At the DFT (r2SCAN) level, H₂Na₃O₆Os [P2₁/m] shows a max. atomic moment of 0.36 μ_B, a Js of 0.00 T and an energy gain of the FM state over the most stable alternative spin configuration of -3 meV per magnetic atom.